Calculated properties

crystal  case  method  remark  vibrational frequency of C in the fixed host (lower of two modes across the path) [cm⁻¹]  vibrational frequency of C in the fixed host (higher of two modes across the path) [cm⁻¹]
saddle-point configuration for an inward C hop at the (Ni,Si)-terminated NiSi(010) surface  axes b < a < c, 1.7 C atoms/nm², between its most stable site up to 2.15 Å deep and that 2.15 to 4.3 Å deep  rev-vdW-DF2  the saddle leads to a state with a displaced host atom  473  707